Computed values

ZnSiPAs (Cc) by r²SCAN -> a 7.765 Å, unit cell dimension b 7.766 Å, cell length c 6.578 Å, ρ_calc 4.111 g/cm3, average distance from each atom to its closest neighbor 2.310 Å, cell angle beta (conventional cell) 125.7 °
cinnabar (HgS) (P3221), -0.8% biaxial strain in the (11-20) plane by r²SCAN+D3(BJ) -> a 4.159 Å, cell length c 9.473 Å, ρ_calc 8.111 g/cm3, average distance from each atom to its closest neighbor 2.381 Å, minimum distance from S to its nearest neighbors 2.380 Å, longest S–neighbour distance in the first coordination sphere 2.382 Å; vs measured: unstrained HgS (cinnabar, P3121): density = 8.1 g/cm³; unstrained HgS (α, cinnabar, P3121): a = 4.149, c = 9.495 Å